Ir4NiPd4 [Imm2]
functional: PET-OMat-S (machine-learned potential)
K0: 242 GPa

CdZnSSe [Pmm2], neutral S vacancy (site 1 of 3), 24-atom cell, from the pure elements
functional: r2SCAN
formation energy: 3.2 eV

2H-MoSSe [P63mc], sheet, 1 layer
functional: r2SCAN+D3(BJ)
remark: doubtful
valence band maximum below the vacuum level: 6.2 eV

tetra-auricupride (AuCu), lithium-for-copper substitution (Li_Cu), 1 in every 16 substituted
functional: HSE06
electronic DOS in a window of about ±0.4 eV centered on the Fermi energy: 0.238 states/eV per atom

Mg2Cd5S5Se2 [Cm]
functional: HSE06
calculated widest gap in the density of states around EF: 2.249 eV
calculated E_LUMO − E_HOMO: 2.249 eV

RbY2TlS4(11-20) surface [P-6m2], 4.0 Å slab
functional: HSE06
average distance from each atom to its closest neighbor: 2.734 angstrom
geometric slab thickness excluding atomic radii: 2.564 angstrom
shortest interatomic distance: 2.587 angstrom

In2Se [Cmcm], (001) surface, 9.0 Å film
functional: PET-OMat-S (machine-learned potential)
surface energy per unit area: 0.2 J m-2

YLu2TaO7 [Cmcm], neutral vacancy on the yttrium sublattice (V_Y), 44-atom cell, chemical potentials of the pure elements
functional: HSE06
remark: doubtful: it includes the strain energy of another functional's geometry
formation energy: 15.3 eV

YSc4Hf [Amm2], tantalum-for-yttrium substitution (Ta_Y), 1 in every 6 substituted
functional: r2SCAN+SOC
electronic DOS in a window of about ±0.4 eV centered on the Fermi energy: 1.387 states/eV per atom

In6Al7(10-11) surface [R-3m], 9.5 Å slab
functional: HSE06
calculated electronic band gap: 0.0 eV

BaLaSi2 [P21/m], hafnium-for-barium substitution (Hf_Ba), 1 in every 8 substituted
functional: PBEsol
substitutional energy: 1.5 eV

Pt3Ni2CuAl6 [P2/m], Fe substituting for Ni, 1 in 4
functional: PBEsol
a: 5.761 angstrom
b-axis lattice constant: 3.179 angstrom
c-axis lattice parameter: 9.175 angstrom
⟨d⟩ from the doped site to its 14 NNs: 2.741 angstrom
change in cell volume per atom: -0.232 %

Ti3Nb3C2As2 [Cm]
functional: r2SCAN
mean atomic volume: 14 Å3/atom

Ge5Se6 [C2/m]
functional: PET-OMat-S (machine-learned potential)
polycrystalline shear modulus in the Voigt-Reuss-Hill approximation: 21.89 GPa
polycrystalline Young's modulus (Hill): 54.88 GPa
Poisson's ratio νH in the Hill approximation: 0.253

In2Ga3N3As2(010) surface [Cm], 7.2 Å slab
functional: LDA
electron affinity χ: 4.4 eV

HgZn2O3 [Fdd2], (010) surface, 10.2 Å film
functional: r2SCAN+SOC
remark: doubtful: it includes the strain energy of another functional's geometry
surface energy per unit area: 0.7 J m-2